Formula, System, Method, Remark, Result
monoclinic hafnium dioxide, "Cr substituting for Hf (Cr_Hf), charge -2, spin 2, about C1 symmetry, nucleus: O with 2 Hf at 1.97 to 2.08 Å and 1 Cr at 1.98 Å, 1.98 Å from the atom with the most spin", PBEsol on HSE06 geometries, -, Fermi contact hyperfine coupling a_iso of ¹⁷O 0.82 MHz; ¹⁷O axial hyperfine parameter b with A∥ = a + 2b 0.75 MHz; ¹⁷O CQ 0.88 MHz; net spin within the atom's Voronoi cell 0.049 electrons
low quartz (silicon dioxide), "native Si interstitial (Si_i), charge +3, spin 1/2, about C1 symmetry, nucleus: O with 2 Si at 1.60 to 1.64 Å, 3.02 Å from the atom with the most spin", HSE06, this charge is never the stable one, Fermi contact hyperfine coupling a_iso of ¹⁷O -27.7 MHz; ¹⁷O axial hyperfine parameter b with A∥ = a + 2b -4.05 MHz; ¹⁷O CQ -5.04 MHz; nuclear quadrupole coupling asymmetry η 0.47; net spin within the atom's Voronoi cell 0.037 electrons; site-projected net spin of s character (PAW sphere) 0.003 electrons